{"compound": "Ga2GeSiO7", "space_group": "Cm", "method": "MACE-MPA-0 (machine-learned potential)", "remark": "without LO-TO splitting", "maximum zone-center phonon frequency (no LO-TO splitting) [cm⁻¹]": 1001}
{"compound": "orthorhombic Zr₂LaNaO₆", "space_group": "Pmm2, orthorhombic", "system": "at 3 GPa", "method": "HSE06@PBE", "computed E_g^dir [eV]": 5.718}
{"compound": "tetragonal TaSF₂", "space_group": "P4/mmm, tetragonal", "method": "DFT (LDA)", "electronic density of states near the Fermi level (within about 0.2 eV) [states/eV per atom]": 0.421, "average electron speed at the Fermi level [10⁵ m/s]": 5.422}
{"compound": "trigonal FeAuTe₂", "space_group": "P3̄m1, trigonal", "method": "PET-OMat-S (machine-learned potential)", "elastic stiffness constant C44 [GPa]": 5.83, "largest normal-mode wavenumber at the simulation cell's Brillouin-zone center [cm⁻¹]": 177.0, "isotropic Poisson ratio (VRH)": 0.388}